Computed values

formula; symmetry; system; theory; remark; result; expt.
tetragonal LuHf2Pt3Sn2Bi; I-4m2, #119; (001) slab; r2SCAN; may be polar; specific surface energy 1.38 J/m²; -
pyrochlore Sc2Ge2O7; -; gap: HSE06, wavelength: 589, thickness: 500; an independent-particle absorption spectrum (r²SCAN, shifted to HSE06's gap); -; "theoretical absorption onset relative to the band gap 0.11 eV; refractive index at 589 nm 2.02; birefringence Δn at 589 nm 0.000"; Sc2Ge2O7 (C2/m): refractive index = 1.847
orthorhombic Cs7SbTe2; Cmc21, #36; (110) slab; r²SCAN+rVV10; -; "depth of the conduction band minimum below the vacuum level in semilocal DFT 1.46 eV; VBM depth below vacuum (semi-local functional) 1.64 eV"; -
Ag16Hg7PdGe8S32; P1; -; r²SCANh; -; "theoretical E_g^SOC 1.00 eV; ρ 5.50 g cm⁻³; energy relative to competing phases 18 meV/atom"; -
monoclinic In3P3Se4S8; C2, #5; -; HSE06+D3; -; mean atomic volume 24.2 Å^3/atom; -
ThMnAsN; P4/nmm; -; r2SCAN; -; "G-modulus 47 GPa; E 118 GPa"; -
monoclinic GdAs31Te16Se32; Cm, #8; -; r²SCAN+rVV10; -; mean atomic volume 26.1 Å^3/atom; -
orthorhombic Cs2SrF4; Pbam, #55; -; r²SCAN+rVV10; -; mean atomic volume 23.2 Å^3/atom; -
orthorhombic Ti3Tc3Co; Cmcm, #63; -; r2SCAN; -; magnetic moment per atom 0.00 μ_B/atom; -
TlMg11Se8S4; P1; (1-10) surface; r2SCAN; -; specific surface energy 0.50 J/m²; -
monoclinic Os2As2TeSe; P21, #4; -; r²SCAN+rVV10; -; incompressibility 154 GPa; -
bismuthinite (Bi2S3); -; -; r²SCAN+rVV10; -; ΔE_f -0.45 eV atom⁻¹; formation enthalpy = -143 kJ/mol (298 K)
InGaO3; R-3; -; HSE06; -; magnetic moment per atom 0.00 μ_B/atom; -
monoclinic Na2Pb5Cl12; C2/m, #12; -; r²SCAN+rVV10; -; "G-modulus 10 GPa; E 27 GPa"; -
hexagonal Mg4Zn3O7; P63, #173; (21-30) slab; r2SCAN; -; specific surface energy 1.34 J/m²; -
Ta8N13; C2/m; -; r2SCAN; -; mean atomic volume 12.6 Å^3/atom; -
SrIF; P4/nmm; -; HSE06; -; theoretical E_g (direct) 5.53 eV; -
cubic Pt4ZnSn7; P-43m, #215; -; BEEF-vdW; -; "ρ 10.00 g cm⁻³; energy relative to competing phases 1 meV/atom; density of states at the Fermi energy 0.32 per eV per atom"; -
Bi2Re3O12; P-3m1; -; r2SCAN; the magnetic order is undecided; "maximum local magnetic moment 0.43 μ_B; μ_0M 0.12 T; absolute value of the spin polarization at E_F 100 %; FM stabilisation energy against the most favourable competing order 3 meV per magnetic atom"; -
K2Ti2O5; Pbam; -; r2SCAN; -; mean atomic volume 13.8 Å^3/atom; -
monoclinic K11Zn8InF28; C2/m, #12; -; r²SCAN+rVV10; -; magnetic moment per atom 0.00 μ_B/atom; -
AcAsS; Pnma; -; HSE06; -; "theoretical E_g (direct) 1.02 eV; theoretical E_g^SOC 0.98 eV"; -
triclinic CrZr31O15N33; P1, #1; -; r2SCAN; the magnetic order is undecided; maximum local magnetic moment 0.95 μ_B; -
Ti2Nb4Cd4Al2C3; P-3m1; (0001) surface; r2SCAN; on (0001), next to Cd; r2SCAN final-state (FS) energy of H2 split into neighbouring adsorbates 0.85 eV; -
Na3Lu4YAg2O10; R-3m; -; r²SCANh; -; "theoretical E_g (direct) 4.24 eV; ρ 7.23 g cm⁻³; energy relative to competing phases 10 meV/atom"; -
rhombohedral SrCaU2O8; R-3m, #166; -; r2SCAN; -; ΔE_f -3.46 eV atom⁻¹; -
trigonal Ca3Th3F16; P321, #150; (11-20) slab; r²SCAN+rVV10; may be polar; specific surface energy 0.77 J/m²; -
AlBPN; P3m1; -; HSE06; -; "theoretical E_g (direct) 2.19 eV; ρ 3.01 g cm⁻³; energy relative to competing phases 208 meV/atom"; -
tetragonal TiCuGe; I4/mmm, #139; (001) slab; r2SCAN; -; specific surface energy 1.60 J/m²; -
tetragonal NiPdGe; P4/nmm, #129; -; r2SCAN; -; ΔE_f -0.44 eV atom⁻¹; -
monoclinic GdCu8Cd3InGe3Te4Se12; Pm, #6; -; r²SCAN+rVV10; the magnetic order is undecided; magnetic moment per atom 0.22 μ_B/atom; -
triclinic BaLa2Si28N40; P1, #1; interstitial He atom; r2SCAN; -; "single-atom helium binding energy in the host 0.00 eV; volume change on inserting one He atom 0.0 Å³; change in the cell's net magnetic moment due to a single helium interstitial 0.00 μ_B"; -